Calculated properties

1. bare Mo(110), reaction SiH3(NiPr2) → SiH2(NiPr2)* + H* (SiH3(NiPr2) = (diisopropylamino)silane) at a full inhibitor layer of butanethiol (bound by BuSH → C4H9S* + ½ H2; 5.9 per nm²), less one molecule per cell,, 1.54 nm² cell, gas at 10 Pa: transition-state theory on optB88-vdW//r2SCAN+rVV10 (remark: not checked against measurements; from a constrained structure, not a true saddle; other bonds change too; the top may be a constrained point on the way into the layer; with estimated vibrations) log10 of the net rate per site in s⁻¹, ignoring competing reactions (150 °C) -10.1, log10 of the net rate per site in s⁻¹, ignoring competing reactions (250 °C) -8.4, log10 of the net rate per site in s⁻¹, ignoring competing reactions (350 °C) -7.3